Simulation summary

Calculations on RhZrMg(001) [Pnma] (12.2 Å thick film) with PET-MAD-S 1.6 (machine-learned potential) yield a surface energy of 1.98 J/m². Calculations on copper incorporated on the lead sublattice (site 2 of 2) in Pb3O4 [Pbam] (substituted fraction x = 1/12) with DFT-PBEsol yield a cell spin magnetic moment of 1 μB and a maximum spin magnetic moment on a single atom of 0.527 μB. With DFT-PBEsol, we obtain for orthorhombic PtGe a N(E) within ~0.2 eV of EF of 0.245 states/eV per atom. Calculations on AlCu3 [P3m1] with r²SCAN+D4 yield a calculated electronic band gap of 0.00 eV. With DFT (r2SCAN), we obtain for Al2IrV [Fm-3m] a net spin moment of 0.71 μ_B/atom. With DFT (r2SCAN), we obtain for Cu7Pd2(11-20) [P-31m] (6.8 Å thick film) a work function of 4.69 eV. With DFT (LDA), we obtain for the (100) surface of K2TlPO4 [Imm2] (5.7 Å film) (remark: doubtful: it includes the strain energy of another functional's geometry) a surface energy of 0.40 J/m². With LDA+U, we obtain for a 2D sheet of UB2O6 a CBM depth below vacuum of 4.31 eV. Calculations on rhenium incorporated on the zirconium sublattice in ZrO2 [Pca2_1] (substituted fraction x = 1/8) with vdW-DF-cx yield a cell spin magnetic moment of 3 μB. Calculations on Co3Ir3W2 [Amm2] with hybrid DFT (HSE06) yield a cell spin magnetic moment of 16.22 μB and a maximum spin magnetic moment on a single atom of 1.838 μB. With MS1, we obtain for a neutral Sn vacancy in Ba4SrSn3O12 [Im-3m] (40-atom cell, from the pure elements) (remark: doubtful: it includes the strain energy of another functional's geometry) a formation enthalpy of 11.83 eV. Calculations on a neutral Cd interstitial in K2CdAsH [P21/m] (30-atom cell, from the pure elements) with hybrid DFT (HSE06) yield a formation enthalpy of 1.76 eV.